Simulation summary

Ba9Pd6O2 (space group P-62m); r²SCAN; D_calc 5.95 g/cm^3; energy above the convex hull of competing phases 129 meV per atom; energy of cohesion 3.81 eV per atom; DOS at E_F 0.23 per eV per atom